GeSb2S4 (space group I-4m2) by LDA => formation energy -0.3 eV/atom
Mg14AlGa (space group P-6m2) by PBE => formation energy 0.0 eV/atom
Pb2SSe (space group P3m1) by LDA => formation energy -0.4 eV/atom
Mo5W3N8 (space group P-6m2) by LDA (remark: doubtful: it includes the strain energy of another functional's geometry) => formation energy -1.0 eV/atom
In2GaP2Bi (space group P3m1) by r²SCAN => formation energy -0.2 eV/atom
NbTa3Hf2C6 (space group Pm) by r2SCAN+SOC (remark: doubtful: it includes the strain energy of another functional's geometry) => formation energy -0.9 eV/atom
Ni3Co3Mo2 (space group P4mm) by SCAN (remark: doubtful: it includes the strain energy of another functional's geometry) => formation energy 0.2 eV/atom
Hg6S5Se (space group P3m1) by PW91 => formation energy -0.4 eV/atom
CaSrTi2O6 (space group Fm-3m) by MACE-MPA-0+D3(BJ) (machine-learned potential) => formation energy -3.4 eV/atom
Al3GaO6 (space group R3) by PBE (remark: doubtful: it includes the strain energy of another functional's geometry) => formation energy -2.6 eV/atom
Hf4CN3 (space group R-3m) by LDA (remark: doubtful: it includes the strain energy of another functional's geometry) => formation energy -1.9 eV/atom
Na2ReCl6 (space group Fm-3m) by PBEsol => formation energy -1.1 eV/atom
Sn5Ge3Pb2 (space group Cm) by PBE => formation energy 0.1 eV/atom
LaYAl2O6 (space group I-42m) by MACE-MPA-0 (machine-learned potential) => formation energy -3.4 eV/atom
Sc3GaN4 (space group P21/m) by r²SCAN => formation energy -1.7 eV/atom
Ba4GeSeTe4 (space group R3m) by rSCAN (remark: doubtful: it includes the strain energy of another functional's geometry) => formation energy -1.6 eV/atom
niobium phosphide (NbP) (space group I41md) by PET-OMat-S (machine-learned potential) => formation energy -1.0 eV/atom
Ga2Eu3As4 (space group C2/c) by PBE+U => formation energy -0.9 eV/atom
InNaSe (space group P4/mmm) by SevenNet-0 (machine-learned potential) => formation energy -0.5 eV/atom
NiCo6W3Nb3 (space group Cm) by AM05 (remark: doubtful: it includes the strain energy of another functional's geometry) => formation energy -0.2 eV/atom
SnGe2S3 (space group I4/mmm) by r²SCAN (remark: doubtful: it includes the strain energy of another functional's geometry) => formation energy -0.2 eV/atom
InBSb2 (space group R3m) by AM05 => formation energy 0.4 eV/atom
lithium gallium sulfide (LiGaS2) (space group P21) by PBE (remark: doubtful: it includes the strain energy of another functional's geometry) => formation energy -1.0 eV/atom
GaYN2 (space group P3m1) by PBE+D2 (remark: doubtful: it includes the strain energy of another functional's geometry) => formation energy -0.9 eV/atom